## barium strontium chloride (BaSr2Cl6) (space group P-6, no. 174)
rSCAN results
remark: doubtful: it includes the strain energy of another functional's geometry
ΔH_mix relative to BaCl2 (P-62m) and SrCl2 (P-62m): -0.490 meV per atom